Compound  Case  Theory  Remark  Core-level Hf 4f7/2 binding energy (from the vacuum level of the adsorbate-free surface, calibrated to one measured line) [eV]
clean monoclinic HfO2(-111) slab  surface Hf atom (bonded to 6 O, and to I of the adsorbate; 1.3 Å below the adsorbate-free surface's top heavy atom; one of 4 alike) beside reacted SiI4 (split into I3Si (on Hf and O) and I (on Hf)), coverage 0.76 × 10¹⁴ cm⁻²  PBEsol ΔSCF on r²SCAN+rVV10 geometries  its lab check passed, but had no case like this; its calibration, in a metal, may not carry over; other products may be lower; less sure for a transition metal in a compound  21.16